{"formula": "O_i in amorphous Ga2O3", "case": "averaged across sites", "xc": "HSE06 (relaxed in HSE06)", "remark": "a learned potential made the glass; not checked against measurements, and a related check on crystals missed", "trap depth Ec − Et (0/-) [eV]": 1.27, "trap depth Ec − Et (-/2-) [eV]": 2.07, "trap level Et − Ev (0/2-) [eV]": 1.93, "trap level Et − Ev (0/-) [eV]": 2.33, "trap level Et − Ev (-/2-) [eV]": 1.52}
{"formula": "pseudomorphic tungsten on tantalum (110)", "xc": "DFT-PBEsol", "remark": "the same calculation in r2SCAN+rVV10 missed its lab check on wetting", "formation energy per atom of monolayer 1 relative to the unstrained bulk metal (negative = wetting) [eV]": 0.37, "ΔE per atom for adding monolayer 2 from unstrained bulk metal [eV]": 0.07, "ΔE per atom for adding monolayer 3 from unstrained bulk metal [eV]": 0.08, "γ(1 ML/substrate) − γ(bare substrate), with μ_metal = E_bulk [J/m²]": 0.78, "energy released per atom on forming the first monolayer from free gas-phase atoms (positive if exothermic) [eV]": 8.77, "energy per film atom to move the first monolayer from on top of the substrate to just below its top layer [eV]": -0.40}
{"formula": "bare W(110) slab", "case": "reaction HfCp2Cl2 → Hf(C5H5)2Cl* + Cl* (HfCp2Cl2 = dichlorobis(cyclopentadienyl)hafnium) at a full inhibitor layer of butanethiol (bound by BuSH → C4H9* + S* + ½ H2; 2.7 per nm²), less one molecule per cell,, 1.48 nm² surface unit cell, gas-phase pressure of 10 Pa", "xc": "transition-state theory on rev-vdW-DF2//r²SCAN+rVV10", "remark": "not checked against measurements; the inhibitors move aside, over an unknown barrier; with estimated vibrations", "log10 of the forward rate per site in s⁻¹ at 250 °C, ignoring the reverse reaction": 4.1}
{"formula": "Al2O3 on (0001) Al0.25Ga0.75N", "case": "O atom (bonded to 3 Al at 1.86 to 1.91 Å; 2.4 Å from the defect's centre; 1.3 Å into the amorphous Al2O3 from the interface at the N face (000-1) of Al0.25Ga0.75N) at an O vacancy (charge +2; 3.2 Å into the amorphous Al2O3 from the interface at the N face (000-1) of Al0.25Ga0.75N) in a stack", "xc": "PBEsol ΔSCF on HSE06 geometries", "remark": "atoms' shifts narrowly missed their lab check; one small model of the interface; the glass has partly ordered; includes a wider rearrangement of the stack; atoms move off their sites", "final-state shift ΔEFS(O 1s) vs. the mean line inside a-Al2O3 without the defect [eV]": -0.32}
{"formula": "AlN (aluminum nitride)", "case": "Cl at the N position (ClN), charge -1, spin 1/2, about Cs symmetry, nucleus: Al with 3 N at 1.88 to 1.97 Å and 1 Cl at 2.36 Å, 2.94 Å from the atom with the most spin, mean of 2 alike", "xc": "PBEsol on HSE06 geometries", "²⁷Al quadrupolar coupling constant [MHz]": 7.64, "Voronoi atomic spin population ρ [electrons]": 0.138}
{"formula": "ScGe (scandium germanide)", "sg": "Cmcm", "case": "after r2SCAN structural relaxation, unit cell with c < a < b", "xc": "LAK + Boltzmann transport with a constant mean free path", "remark": "not checked against measurements", "transverse Lorentz-force magnetoresistance Δρ/ρ (mean over three axes, B × MFP = 100 T nm) [%]": 0.54, "transverse Lorentz-force magnetoresistance Δρ/ρ (mean over three axes, B × MFP = 1000 T nm) [%]": 26, "longitudinal orbital MR (three-axis average, field × mean free path = 100 T nm) [%]": 0.31, "longitudinal orbital MR (three-axis average, field × mean free path = 1000 T nm) [%]": 14}
{"formula": "amorphous SiO2 with 4.1 OH per nm²", "case": "B atom (in BCl2; bonded to 2 Cl, and to O of the surface) of the adsorbed product of the step O-H* + BCl3 → O-BCl2* + HCl, coverage 0.69 per nm²", "xc": "r²SCAN+rVV10", "remark": "one small patch, and a learned potential made the glass; the surface is metastable, as it has a lower form; the product may have lower forms", "shortest B-Cl bond distance [Å]": 1.74, "longest B–Cl bond [Å]": 1.78, "boron–oxygen bond distance to the surface [Å]": 1.33, "z coordinate relative to the highest non-hydrogen atom of the slab without adsorbate [Å]": 0.2}
{"formula": "Si(111) with one H on each top Si atom", "case": "etch step (*Si)Si(OH)3 + H2O(g) → *SiH + Si(OH)4(g) (H2O breaking the last Si-Si back bond), cell area 1.15 nm²", "xc": "transition-state theory on ωB97M-V//r²SCAN+rVV10 with a CCSD(T) cluster correction", "remark": "r2SCAN+rVV10 missed its lab check on barriers; the reference surface relaxed to a lower form", "log10 r (r in s⁻¹ per free site) from the gas phase at 1 Torr, 25 °C": -17.2, "log10 r (r in s⁻¹ per free site) from the gas phase at 1 Torr, 250 °C": -9.0, "log10 r (r in s⁻¹ per free site) from the gas phase at 1 Torr, 600 °C": -4.6, "log10 of the rate coefficient in s⁻¹ for crossing the activation barrier from the adsorbed state, 25 °C": -13.1, "log10 of the rate coefficient in s⁻¹ for crossing the activation barrier from the adsorbed state, 250 °C": -2.3, "log10 of the rate coefficient in s⁻¹ for crossing the activation barrier from the adsorbed state, 600 °C": 3.5}
{"formula": "Ru self-diffusion along the (21-31) twin boundary in hcp Ru", "xc": "RPBE", "remark": "the same calculation in r2SCAN missed its lab check", "[-12-1-3] diffusion activation energy, migration plus any defect formation [eV]": 2.14, "activation energy including any defect formation (in the plane, perpendicular to [-12-1-3]) [eV]": 2.14, "minimum activation energy over directions, referenced to bulk diffusion [eV]": -2.76}
{"formula": "magnesium and titanium co-doped GaN, rocksalt phase, at 16.7% and 16.7% of the cation sites, respectively", "case": "unstressed, disorder represented by a single Ga32Mg8Ti8N48 quasirandom cell", "xc": "r²SCAN+rVV10", "mean net Bader charge of Ga [e]": 1.74, "mean net Bader charge of Ti [e]": 2.10, "mean net Bader charge of Mg [e]": 1.72, "mean net Bader charge of N [e]": -1.80}
{"formula": "BPSG (Si28B6P4O75 model, Si:B:P = 14:3:2)", "case": "reaction B-O + NH3 → B-NH2 + H-O of one molecule with one B-O bond, one scissile bond (1.37 Å, chosen for a low TS), attacked B center bound to 3 O, leaving-group O to 1 B and 1 Si at 144° to the scissile bond", "xc": "r²SCAN+rVV10", "remark": "the glass is a bond-switching model; other bonds change too; the highest of 3 saddles; rough, as the saddle's unstable mode wasn't resolved", "zero-point energy correction to the transition-state energy relative to the free gas and the empty glass [eV]": 0.16}
{"formula": "O₂Si≡Si• centre near the SiO2/Si(111) interface", "case": "1.4 Å into the amorphous SiO2 from interface 1, total charge 0, reaction: Si• + H2 → Si-H + H", "xc": "RPBE + transition-state theory with a kT/h prefactor", "remark": "one path at one site in one model; the released atom ends up bonded, not free; an end point may not be fully relaxed; more than one step, with one saddle converged; the same calculation in HSE06 missed its lab check", "decadic logarithm of the forward rate constant in 1/s, corrected for zero-point energy, at 125 °C": 6.9, "decadic logarithm of the forward rate constant in 1/s, corrected for zero-point energy, at 400 °C": 9.6}
{"formula": "reduced-density amorphous InGaZnO4 (ρ = 5.24 g cm⁻³)", "case": "O atom (bonded to 2 In, 1 Ga and 1 Zn; 2.70 Å from the defect) at an O vacancy holding two H (charge 0; as two H on metals; the missing O was bonded to 2 In and 1 Ga; nearest metals Ga at 1.8 Å, In at 2.3 Å, In at 2.4 Å, Ga at 3.2 Å and Ga at 3.4 Å)", "xc": "DFT-r2SCAN", "remark": "not checked against measurements; a learned potential made the glass; with the core hole its sign may differ", "initial-state chemical shift of the O 1s binding energy from its mean in the defect-free film [eV]": 0.15, "initial-state oxygen 1s core-electron binding energy minus that of the same atom without the defect [eV]": -0.33}
{"formula": "formation of adsorbed carbon and boron atoms from BC adsorbed on Rh(211)", "xc": "rev-vdW-DF2", "remark": "not checked against measurements", "ΔE of reaction with adsorbates at infinite separation [eV]": -0.77}
{"formula": "bare α-Al2O3(0001)", "case": "surface Al atom (bonded to 3 O, and to O of the adsorbate; 0.3 Å above the adsorbate-free surface's top heavy atom) beside intact adsorbed CO2, coverage 0.73 per nm²", "xc": "HSE06 ΔSCF on r²SCAN+rVV10 geometries", "remark": "its calibration, in a metal, may not carry over", "Al 2p3/2 XPS binding energy referred to the vacuum level of the surface before adsorption and calibrated to a single measured peak [eV]": 79.06}
{"formula": "intermetallic YPdGa2", "sg": "Cmcm", "case": "r2SCAN-optimized geometry with lattice parameters a < c < b", "xc": "r²SCAN + SOC", "Sharvin conductance per unit area through the (001) plane [×10¹⁵ S/m²]": 0.438, "Sharvin conductance per unit area through the (100) plane [×10¹⁵ S/m²]": 0.509, "Sharvin conductance per unit area through the (010) plane [×10¹⁵ S/m²]": 0.425, "Sharvin conductance per unit area through the (110) plane [×10¹⁵ S/m²]": 0.496, "Sharvin conductance per unit area through the (101) plane [×10¹⁵ S/m²]": 0.500, "Sharvin conductance per unit area through the (011) plane [×10¹⁵ S/m²]": 0.465}